Simulation summary

DFT-r2SCAN predicts that the (010) surface of monoclinic niobium diphosphide (NbP₂) (C2/m) (8.1 Å film) has a surface energy of 1.90 J m⁻².

HISS+SOC gives the (010) surface of monoclinic PtPdTe₂Se₂ (Pc) (13.0 Å film) (remark: doubtful: it includes the strain energy of another functional's geometry) a surface energy of 0.04 J m⁻².

PET-OMAD-S (machine-learned potential) gives the (010) surface of monoclinic Y₂PtGa₂ (C2/m) (4.3 Å film) a surface energy of 1.39 J m⁻².

DFT-r2SCAN gives the (001) surface of orthorhombic yttrium(III) selenide (Y₂Se₃) (Fddd) (12.1 Å film) a surface energy of 0.52 J m⁻².

DFT-r2SCAN predicts that the (112̄0) surface of rhombohedral BaMg₂Ag₄Zn (R3̄m) (6.9 Å film) has a surface energy of 0.71 J m⁻².

DFT-r2SCAN gives the (111) surface of L12-ordered CoPt₃ (8.8 Å film) (remark: doubtful) a surface energy of 1.77 J m⁻².

DFT-PBEsol predicts that the (110) surface of TaCo4Al5 (P4/mmm) (4.0 Å film) has a surface energy of 2.40 J m⁻².

DFT-PBEsol gives the (010) surface of monoclinic ZnAl₃ (C2/m) (8.4 Å film) a surface energy of 1.06 J m⁻².

EAM (force field) gives the (110) surface of tetragonal Zr₂AuAg (P4/mmm) (6.5 Å film) a surface energy of 1.30 J m⁻².

optPBE-vdW gives the (001) surface of monoclinic In₂Te (C2/m) (12.4 Å film) (remark: doubtful: it includes the strain energy of another functional's geometry) a surface energy of 0.06 J m⁻².

r2SCAN+SOC predicts that the (111) surface of cubic radium fluoride (RaF₂) (Fm3̄m) (11.0 Å film) has a surface energy of 0.31 J m⁻².

DFT-PBEsol gives the (100) surface of monoclinic La₃IrPt₂ (C2/m) (20.6 Å film) a surface energy of 1.11 J m⁻².

DFT-r2SCAN predicts that the (101) surface of tetragonal NbGa (I4₁/amd) (10.7 Å film) has a surface energy of 2.42 J m⁻².

DFT-r2SCAN gives the (100) surface of tetragonal V₄FeGe₃ (I4/mcm) (9.4 Å film) (remark: doubtful) a surface energy of 2.30 J m⁻².

DFT-r2SCAN gives the (110) surface of monoclinic Rb₂CaBr₄ (C2/m) (8.2 Å film) a surface energy of 0.21 J m⁻².

DFT (LDA) gives the (110) surface of Sc2FeAg (P4/mmm) (6.6 Å film) (remark: doubtful) a surface energy of 1.73 J m⁻².

DFT (LDA) predicts that the (100) surface of orthorhombic In₄GaAs₂Sb₃ (Imm2) (4.4 Å film) (remark: doubtful: it includes the strain energy of another functional's geometry) has a surface energy of 0.47 J m⁻².

DFT-PBEsol predicts that the (100) surface of monoclinic gallium tantalate (GaTaO₄) (C2/m) (12.0 Å film) has a surface energy of 1.86 J m⁻².

MS0 gives the (110) surface of orthorhombic Sr₂CdSb₂ (Cmc2₁) (9.1 Å film) (remark: doubtful: it includes the strain energy of another functional's geometry) a surface energy of 0.73 J m⁻².

DFT-HSE06 predicts that the (100) surface of tetragonal YIrSi₃ (I4mm) (4.2 Å film) (remark: doubtful: it includes the strain energy of another functional's geometry) has a surface energy of 1.50 J m⁻².

PET-OMAD-S (machine-learned potential) predicts that the (001) surface of monoclinic Au₄Cu₂Zn₃ (C2/m) (17.7 Å film) has a surface energy of 0.97 J m⁻².

DFT-r2SCAN predicts that the (100) surface of CuBiSF2 (Cmcm) (5.8 Å film) has a surface energy of 0.50 J m⁻².

DFT-PBEsol gives the (001) surface of orthorhombic magnesium tetraboride (MgB₄) (Pnma) (3.7 Å film) a surface energy of 2.32 J m⁻².

DFT-r2SCAN predicts that the (010) surface of Mg3S2Se (Cc) (12.2 Å film) has a surface energy of 0.60 J m⁻².

DFT-PBEsol predicts that the (100) surface of orthorhombic Y₃Cu₂ (Cmmm) (6.6 Å film) has a surface energy of 1.24 J m⁻².

MACE-MPA-0 (machine-learned potential) gives the (001) surface of tetragonal Ba₂HfO₄ (I4/mmm) (6.7 Å film) a surface energy of 0.53 J m⁻².

DFT-HSE06 predicts that the (11-20) surface of CaScPt2Ga2 (P-3m1) (6.6 Å film) (remark: doubtful: it includes the strain energy of another functional's geometry) has a surface energy of 1.41 J m⁻².

r2SCAN+rVV10 gives the (010) surface of K2VCl3F (Immm) (7.3 Å film) (remark: not the ground state; doubtful: it includes the strain energy of another functional's geometry) a surface energy of 0.42 J m⁻².

DFT-PBEsol predicts that the (112̄0) surface of trigonal MgCd₂SSe₂ (P3m1) (3.9 Å film) has a surface energy of 0.33 J m⁻².

DFT-r2SCAN gives the (11-20) surface of PtAuAg2 (R-3m) (8.4 Å film) a surface energy of 1.34 J m⁻².

DFT (LDA) predicts that the (010) surface of monoclinic Ti₂V₂C₃ (C2/m) (7.5 Å film) (remark: doubtful: it includes the strain energy of another functional's geometry) has a surface energy of 3.87 J m⁻².

r2SCAN+rVV10 predicts that the (110) surface of orthorhombic Zr₄N (Cmce) (8.4 Å film) has a surface energy of 2.54 J m⁻².